When a (101) thin film of RbIF (about 8 Å thick (on the ordered crystal's own axes), with Cs for the outermost Rb) is calculated with r²SCAN, the ionization energy is 4.2 eV.

When a (100)-oriented surface of RbLi2F3 in I4/mmm, tetragonal (3.9 Å film) is calculated with r2SCAN+D3(BJ)-ATM, the ionization energy is 7.3 eV.

We ran HSE on a (001) thin film of LiCaAs (about 8 Å thick) and found that its ionization energy is 2.9 eV.

When a (001)-oriented surface of ZnO in Pnma, orthorhombic (13.0 Å film) is calculated with LDA, the ionization energy is 5.7 eV. Experiment gives ZnO (P63mc) an ionisation energy of 7.82 eV (photothreshold).

We ran LAK on a free-standing 2D crystal of MoTe2 and found that its ionization energy is 4.9 eV.

When a (110)-oriented surface of RbK2H2F in I4/mmm, tetragonal (5.6 Å film) is calculated with r²SCAN, the ionization energy is 3.7 eV.

We ran HSE06+D3 on a free-standing 2D crystal of KSnFI2 in P21/m, monoclinic (2 layers) and found that its ionization energy is 6.0 eV.

We ran HSE on a sheet of Pt3PdSe8 and found that its ionization energy is 6.1 eV.

When a (100)-oriented surface of EuHBr in P4/nmm, tetragonal (6.1 Å film) is calculated with HISS, the ionization energy is 4.3 eV.

We ran GGA-PBEsol on a (100)-oriented surface of Ba2Sr2P2O in I4/mmm, tetragonal (9.6 Å film) and found that its ionization energy is 2.3 eV.

When a (110)-oriented surface of SrBiBS4 in C2/m, monoclinic (11.2 Å film) is calculated with TASK, the ionization energy is 5.6 eV.

We ran HSE06+D3(BJ) on a free-standing 2D crystal of Sb2Te5 in C2/m, monoclinic (2 layers) and found that its ionization energy is 5.3 eV.

We ran HISS on a (110)-oriented surface of InTaO3 in C2/m, monoclinic (12.5 Å film) and found that its ionization energy is 6.1 eV.

We ran GGA-PBEsol on the (11-20) surface of Mg2HgZnTe4 in P3m1 (11.2 Å film) and found that its ionization energy is 5.4 eV.

We ran vdW-DF3-opt2 on the (100) surface of RbBaBr3 in Pmmn (4.9 Å film) and found that its ionization energy is 6.6 eV.

When a (10-10)-oriented surface of Sr2CdO3 in P-3m1, trigonal (12.3 Å film) is calculated with r²SCAN, the ionization energy is 4.0 eV.

When a (11-20)-oriented surface of SrCuP in P-6m2, hexagonal (6.1 Å film) is calculated with GGA-PBEsol, the ionization energy is 3.5 eV.

We ran HSE12 on the (110) surface of Cs2KCrBr6 in Fm-3m (11.8 Å film) and found that its ionization energy is 6.9 eV.

When a (001)-oriented surface of TlZnCl3 in C2/m, monoclinic (14.6 Å film) is calculated with HSE12 (remark: doubtful: the cell may not be fully relaxed), the ionization energy is 8.1 eV.

We ran HSE03 on Ag substituting for Cd (AgCd) in a sheet of CdI2 (1 in 12) and found that its ionization energy is 6.5 eV.

When a (11-20)-oriented surface of Ga3NPSb in P3m1, trigonal (5.6 Å film) is calculated with r²SCAN, the ionization energy is 5.0 eV.

When a free-standing 2D crystal of In6TeS2Se3 in Cm, monoclinic (1 layer) is calculated with LDA (remark: doubtful), the ionization energy is 5.8 eV.

We ran r²SCAN on a free-standing 2D crystal of ordered PtS0.5Se1.5 and found that its ionization energy is 6.1 eV.

We ran HSE on a (11-20)-oriented surface of In3Al2P4Sb in R3m, rhombohedral (4.1 Å film) and found that its ionization energy is 5.9 eV.

We ran GGA-PBEsol on a (11-20)-oriented surface of Cd2Zn2S3Se in R3m, rhombohedral (4.0 Å film) and found that its ionization energy is 6.0 eV.

When a (11-20)-oriented surface of NaLi2LaP2 in P-3m1, trigonal (8.6 Å film) is calculated with HSE12, the ionization energy is 4.1 eV.

When a (100) thin film of CuAsSe2 (about 8 Å thick (on the ordered crystal's own axes), with P for the outermost As) is calculated with GGA-PBEsol, the ionization energy is 5.1 eV.

We ran GGA-PBEsol on S substituting for O (SO) in a sheet of Sr2ZnO2I2 (1 in 8) and found that its ionization energy is 5.0 eV.

We ran HISS on a (100)-oriented surface of Rb2CdF2Cl2 in I4/mmm, tetragonal (11.4 Å film) and found that its ionization energy is 7.5 eV.

When a (010)-oriented surface of SrCoTeO5 in C2/c, monoclinic (9.4 Å film) is calculated with HISS, the ionization energy is 6.5 eV.

We ran HSE12s on a sheet of TiS3 and found that its ionization energy is 5.8 eV.

We ran GGA-PBEsol on a free-standing 2D crystal of Pd2GeO6 and found that its ionization energy is 7.8 eV.